Calculated properties

diamond-cubic Ge (Fd-3m), interstitial Au by HSE06 (remark: the guest may have taken a host atom's site) => d$_{min}$(Au–Ge), q = -1 2.34 Å